First-principles data

Compound & Space group & Case & Method & Remark & Conduction-band effective mass [m0] \\
\hline
YAgSTe & Pmm2 & +2% biaxial strain in the (001) plane, other dimensions held & DFT (PBEsol) & doubtful: the gap is so narrow that the bands may be inverted & 0.42 \\
orthorhombic WMoO$_6$ & Pmm2, orthorhombic & - & DFT (PBEsol) & doubtful: the gap is so narrow that the bands may be inverted & 0.22 \\